Computed values

crystal & system & theory & remark & net Pt growth per cycle (300 °C) [atoms/nm²] & net Si growth per cycle (300 °C) [atoms/nm²] & net Pt growth per cycle (400 °C) [atoms/nm²] & net Si growth per cycle (400 °C) [atoms/nm²] \\
\hline
thermal ALD of PtSi on Si-terminated PtSi(011) (axes b < a < c) from Pt(PF3)4, then Si3H8 & doses: 10 Pa for 2 s then 100 Pa for 10 s, with 5 s purges & a mean-field microkinetic model on r2SCAN+rVV10//rev-vdW-DF2 (worse than guessing on published processes) & this model missed its lab check; growth from the precursor alone may be false; its growth probably isn't truly self-limited; saturation is unsure, as dense layers rebuild the surface; unlimited, CVD-like growth from an endless supply of gas & 0.23 & 0.23 & 5.1 & 5.1 \\